{"formula": "InGa3Se3S", "case": "Fe_Ga (next to 1 In, 1 S and 2 Se) in a sheet, 1 in 12", "xc": "HSE", "calculated gap between filled and empty levels [eV]": 1.401, "net spin moment of the cell [μB]": 3, "largest spin moment on one atom [μB]": 3.351}
{"formula": "MgPb3S2Se2", "sg": "Pmm2", "case": "neutral S vacancy (next to 6 Pb), 32-atom cell", "xc": "HSE", "calculated gap between filled and empty levels [eV]": 0.000}
{"formula": "RbGaBiH", "sg": "P3m1, No. 156", "case": "neutral V_H, 36-atom cell", "xc": "BEEF-vdW", "calculated gap between filled and empty levels [eV]": 0.000}
{"formula": "orthorhombic copper germanate", "sg": "Pmma, No. 51", "case": "vanadium substituting for Ge, 1 in 8", "xc": "HISS", "remark": "not the ground state", "calculated gap between filled and empty levels [eV]": 3.542, "net spin moment of the cell [μB]": 9, "largest spin moment on one atom [μB]": 0.802}
{"formula": "YAuO", "sg": "P4/nmm, No. 129", "case": "Zr_Y, 1 in 8", "xc": "r²SCAN", "calculated gap between filled and empty levels [eV]": 0.000}
{"formula": "ReSTe", "sg": "F-43m, No. 216", "xc": "GGA-PBEsol", "calculated gap between filled and empty levels [eV]": 0.087}
{"formula": "Pb8S5Se3", "sg": "Pm, No. 6", "case": "neutral Pb_S (site 1 of 5), 32-atom cell", "xc": "WC", "remark": "doubtful: the moment doesn't fit the electron count, so bands are partly filled on this k-mesh", "calculated gap between filled and empty levels [eV]": 0.000}
{"formula": "BaAu2P4", "sg": "Fddd, No. 70", "case": "Pb_P, 1 in 16", "xc": "GGA-PBEsol", "calculated gap between filled and empty levels [eV]": 0.000}
{"formula": "In5Ga3Te2Se6", "sg": "P1", "case": "Cd substituting for In (site 1 of 5), 1 in 10", "xc": "DFT-LDA", "calculated gap between filled and empty levels [eV]": 0.000}
{"formula": "ilmenite-type zinc metastannate", "sg": "R-3, No. 148", "case": "Se_Zn, 1 in 8", "xc": "r2SCAN0", "calculated gap between filled and empty levels [eV]": 2.691}
{"formula": "TiCoPtAl", "sg": "R3m, No. 160", "xc": "GGA-PBEsol", "calculated gap between filled and empty levels [eV]": 0.034}
{"formula": "copper(II) orthovanadate", "sg": "P-1, No. 2", "case": "Zr_V, 1 in 4", "xc": "r²SCAN", "calculated gap between filled and empty levels [eV]": 0.411}